With MACE-MPA-0 (machine-learned potential), we obtain for ordered Ga$_{0.5}$Al$_{0.5}$P (#8) a formation energy per atom of -0.52 eV per atom. Calculations on Hg$_{2}$CdS$_{3}$ (#8) ((100) biaxial strain, ε$_{∥}$ = -3%, ε$_{⊥}$ = 0) with DFT (PBEsol) yield a mean nearest-neighbour (NN) spacing of 2.481 Å, a shortest center-to-vertex distance in the S coordination polyhedron of 2.478 Å and a longest S–X distance (X = first-shell neighbor) of 2.507 Å.